{"formula": "amorphous SiO₂ after drying, with 1.4 free OH/nm² and exposed, strained Si centers", "case": "C atom (bonded to 3 H and N; one of 6 alike) of intact adsorbed SiH(NMe2)3, at a coverage of 0.69/nm²", "xc": "r²SCAN ΔSCF on r²SCAN+rVV10 geometries", "remark": "not checked against measurements; one small patch, and a learned potential made the glass; the surface is metastable, as it has a lower form; at best metastable, as a reacted form is lower", "C 1s BE shift relative to C coordinated to 3 H and one N in tris(dimethylamino)silane (TDMAS) vapor [eV]": 0.90, "initial-state C 1s CLS (ref.: C bonded to 3 H and N in gas-phase TDMAS, SiH(NMe2)3) [eV]": 1.46, "ΔEFS(C 1s) relative to C bonded to 3 H and N in gaseous SiH(NMe2)3 [eV]": -0.56}
{"formula": "surface-hydroxylated m-HfO₂(1̄11) (2.3 OH_t and 2.3 OH_br per nm²)", "case": "C atom (bonded to O and 3 C; one of 4 alike) of intact adsorbed Hf(OtBu)4, at a coverage of 0.57/nm²", "xc": "r²SCAN ΔSCF on r²SCAN+rVV10 geometries", "remark": "not checked against measurements", "core-level C 1s binding-energy shift (relative to C bonded to O and 3 C in gaseous Hf(OtBu)4) [eV]": -0.34, "initial-state part of the C 1s shift (relative to C bonded to O and 3 C in gaseous Hf(OtBu)4) [eV]": 0.76, "final-state (screening) part of the C 1s shift (relative to C bonded to O and 3 C in gaseous Hf(OtBu)4) [eV]": -1.10}